The (010) surface of Pb3Zn2S5 in C2/m (6.1 Å film) was studied in rev-vdW-DF2 (remark: doubtful: it includes the strain energy of another functional's geometry), where its specific surface energy equals 0.5 J m⁻².
Within LDA, the Ti₂NiAs (010) surface in #11 (film 5.4 angstroms in thickness) is found to have a work function Φ of 3.8 eV.